Crystal	Symmetry	Case	Theory	Remark	Result	observed
Cu2CoSnSe4	C2	+3% biaxial strain in the (001) plane	SevenNet-0 (machine-learned potential)	-	E_strain 9.412 meV atom⁻¹; mean in-plane stress σ_∥ (positive = tensile) 2.147 GPa	-
TaW2MoS8	P-6m2	+1% biaxial strain in the (0001) plane	PBE+D3(BJ)	-	a-axis length 3.222 Å; c-axis length 24.02 Å; mass density 6.929 g/cm^3; average nearest-neighbor distance 2.427 Å; shortest center-to-vertex distance in the W coordination polyhedron 2.421 Å; d_max from W to its first coordination shell 2.422 Å	-
CaWO4	I41/a	-3% biaxial strain in the (001) plane, other dimensions held	PBE	-	calculated electronic band gap 4.01 eV	-
InNaO	P4/mmm	-	PBE+D3	-	electronic density of states near the Fermi level (within about 0.4 eV) 0.228 states/eV per atom	-
cubic CsSnBr3	Pm-3m	-	optB86b-vdW	-	directional harmonic mean hole mass ⟨1/m_h*⟩⁻¹ 0.058 m₀	-
TiMoN2	P3m1	-	PBE	-	average volume per atom 9.9 Å^3/atom	-
SnSi3C2Ge2	Amm2	at 6 GPa	PBEsol	-	a-axis length 3.744 Å; unit-cell edge length b 6.265 Å; c-axis length 10.55 Å; mass density 4.994 g/cm^3; average nearest-neighbor distance 2.038 Å; shortest center-to-vertex distance in the Si coordination polyhedron 1.863 Å	-
ScSbSe2Te2	-	isolated sheet	PBE	-	electronic density of states near the Fermi level (within about 0.2 eV) 0.365 states/eV per atom	-
La2Al3In	Pmm2	-2% biaxial strain in the (001) plane	r²SCAN	-	electronic density of states near the Fermi level (within about 0.2 eV) 0.467 states/eV per atom	-
CoCl2	-	sheet, +4% uniaxial strain along a shortest lattice vector, other dimensions held	LDA (VWN)+U	-	highest spin magnetic moment among all atomic sites 2.669 μB	-
SnSSe	-	isolated sheet, on the lattice of MoSSe	HSEsol	-	calculated electronic band gap 0.00 eV	-
In2NAs	P3m1	-	PBEsol	-	a-axis length 3.864 Å; c-axis length 6.578 Å; mass density 6.220 g/cm^3; average nearest-neighbor distance 2.290 Å; shortest center-to-vertex distance in the As coordination polyhedron 2.543 Å; d_max from As to its first coordination shell 2.655 Å	-
cubic CsPbBr3	Pm-3m	-	HSE06@PBE	-	calculated electronic band gap 2.12 eV	-
LiAgBrI	R3m	-	PBE	-	conduction-band effective mass 0.26 m₀	-
B2Al3As3Sb2	R3m	-	PBEsol	-	mass density 4.489 g/cm^3; average nearest-neighbor distance 2.351 Å; a-axis length 3.882 Å; c-axis length 48.55 Å; mean distance d_avg of the 4 nearest atoms from the B site 2.319 Å	-
Mg2Cd2Se3Te	P3m1	+1.2% biaxial strain in the (0001) plane	PBE	without LO-TO splitting	top zone-centre optical mode 292 1/cm	-
BiSbS3	-	isolated sheet, +2.4% biaxial strain in its plane	PET-OMat-S (machine-learned potential)	-	wavenumber of the lowest-lying optical phonon at the Brillouin zone centre (negative if imaginary) 36.99 1/cm	-
B20 MnSi	-	-	TPSS	-	electronic density of states near the Fermi level (within about 0.2 eV) 0.528 states/eV per atom; spin polarisation near the Fermi level -63.73 %; highest spin magnetic moment among all atomic sites 1.031 μB	ordered moment 0.4 μB (B20, for Mn, approximate, helical ordered state)
TlGaSeTe	Fmmm	-	PBE	-	ΔH_f -0.46 eV atom⁻¹	-
Sr2TiRuO6	P4/mmm	-	r²SCAN+rVV10	doubtful	total magnetic moment per atom 0.20 μB/atom	-
Cs2Au2Br3Cl3	Fmm2	-3.6% biaxial strain in the (100) plane	PBE	-	mean in-plane stress σ_∥ (positive = tensile) -0.802 GPa	-
TaMoS4	-	isolated sheet, +0.8% biaxial strain in its plane	PBEsol	-	average nearest-neighbor distance 2.420 Å; vertical height h between the lowest and highest atoms 3.099 Å; shortest center-to-vertex distance in the S coordination polyhedron 2.415 Å; d_max from S to its first coordination shell 2.458 Å	-
ZrVN2	P4/mmm	-	HSEsol	doubtful	total magnetic moment per atom 0.52 μB/atom	-
In2AgSn	P4/mmm	-	PET-OMat-S (machine-learned potential)	without LO-TO splitting	top zone-centre optical mode 97 1/cm	-
CoCu2Al3	Fmm2	-	PBEsol	-	a-axis length 4.686 Å; unit-cell edge length b 8.923 Å; c-axis length 7.671 Å; mass density 5.529 g/cm^3; average nearest-neighbor distance 2.433 Å	-
Ga2AlInS6	Cm	-	PBE	-	ΔH_f -0.67 eV atom⁻¹	-
PbGe3SSe3	R3m	-	PBEsol	-	conduction-band effective mass 0.44 m₀	-
WCu	Pm-3m	-	rev-vdW-DF2	-	average volume per atom 13.8 Å^3/atom	-
WTiSe3Te	P3m1	-	vdW-DF	-	electronic density of states near the Fermi level (within about 0.2 eV) 0.299 states/eV per atom	-
Al3P2As	P3m1	on the lattice of Ga3P2As	r²SCAN	-	calculated lowest direct bandgap 2.912 eV	-
CsMgF3	Pm-3m	-	LDA	-	average volume per atom 13.8 Å^3/atom	-
NaMoSe3	Pm-3m	-	PBEsol	doubtful: it includes the strain energy of another functional's geometry	ΔH_f -0.27 eV atom⁻¹	-